Relaxed structures from a DFT study of a free-standing 1.09 nm thick (112) film of NbP (I41md); 10 atomic layers, unlike faces with the top one Nb-terminated, with 3.4 H atoms/nm² adsorbed in an ordered layer on the top face

They can include metastable forms, forms that only their symmetry keeps from distorting, and reference structures, such as a clean host or a free molecule. Many lattices were held, and may come from another functional.

A film (1 H, 10 Nb and 10 P atoms), relaxed in PBEsol:
21
Lattice="4.7377 0 0 0 6.2069 0 0 0 24.1" pbc="T T F"
P 2.421 2.687 7.509
P 1.141 5.79 7.51
Nb 3.54 0.485 7.988
Nb 0.02 3.587 7.987
P 4.73 1.811 9.708
P 3.579 4.915 9.712
Nb 2.371 2.696 10.052
Nb 1.199 5.802 10.054
P 2.391 0.907 11.889
P 1.192 4.011 11.893
Nb 0.013 1.791 12.228
Nb 3.57 4.896 12.235
P 0.034 0.001 14.019
P 3.557 3.102 14.015
Nb 2.386 0.885 14.428
Nb 1.214 3.991 14.437
P 1.231 2.231 16.294
Nb 4.706 0.105 16.427
Nb 3.602 3.07 16.426
P 2.37 5.33 16.365
H 3.6 1.4 17.393

A film (1 H, 10 Nb and 10 P atoms, net moment 0.5 μB), relaxed in r2SCAN:
21
Lattice="4.7377 0 0 0 6.2069 0 0 0 24.1" pbc="T T F"
P 2.486 2.642 7.373
P 1.174 5.747 7.372
Nb 3.591 0.444 7.871
Nb 0.071 3.548 7.869
P 0.033 1.774 9.614
P 3.628 4.876 9.612
Nb 2.414 2.666 9.947
Nb 1.248 5.769 9.947
P 2.422 0.877 11.817
P 1.238 3.981 11.815
Nb 0.044 1.768 12.162
Nb 3.617 4.87 12.158
P 3.599 3.084 13.981
P 0.063 6.186 13.974
Nb 2.406 0.872 14.383
Nb 1.249 3.972 14.376
P 2.395 5.324 16.261
P 1.27 2.213 16.355
Nb 3.667 3.199 16.406
Nb 0.023 6.166 16.403
H 4.727 4.515 17.422
